Within optB88-vdW//rev-vdW-DF2, H abstraction from CH3CH2I* to give CH3CHI* and H* on Ru(0001) bearing 1.3 PhEt per nm² (1.59 nm² cell, PhEt: ethylbenzene) (remark: the same calculation in rev-vdW-DF2 missed its lab check on clean surfaces' barriers; an adsorbed state may be short-lived; further bonds break past the saddle; the top lies below the separated reactants or products) is found to have a reverse activation barrier from the separately adsorbed products of -0.44 eV.
the dissociation step *IrH(PF3)4 → *IrH(PF3)3 + *PF3 on P/Ir(111) with 5.0 P atoms per nm² already on the surface (simulation cell of 1.61 nm² in the surface plane) was studied in optB88-vdW//rev-vdW-DF2 (remark: the same calculation in rev-vdW-DF2 missed its lab check on clean surfaces' barriers; the surface itself rearranges; the layer rearranges into a higher form than its reference, and a lower one may exist), where its reverse activation barrier from the separately adsorbed products equals 2.05 eV.